Compound & System & Functional & Remark & Result \\
\hline
AlI adsorbed on Al/Cu-terminated η2-CuAl(001) (axes b < c < a) & - & r2SCAN+rVV10//rev-vdW-DF2 & the same calculation in rev-vdW-DF2 missed its lab check & adsorption energy (negative if bound) -2.36 eV; formation energy (against Al(s), HI(g) and H2(g)) -1.50 eV \\
hydroxylated m-ZrO$_2$($\bar{1}$11) at a bridging OH coverage of 4.5 nm⁻² & surface O atom (bonded to H and Zr, and to Hf of the adsorbate; 0.9 Å above the adsorbate-free surface's top heavy atom) beside intact adsorbed Hf(OMe)4, areal coverage of 0.75 per square nanometer & r2SCAN ΔSCF on r2SCAN+rVV10 geometries & its lab check passed, but had no case like this; a bond of the surface opens & core-level O 1s binding energy (from the vacuum level of the adsorbate-free surface, calibrated to one measured line) 536.30 eV; core-level O 1s binding-energy shift (relative to the substrate's own line) 1.64 eV; initial-state part of the O 1s shift (relative to the substrate's own line) 0.45 eV; final-state (screening) part of the O 1s shift (relative to the substrate's own line) 1.19 eV \\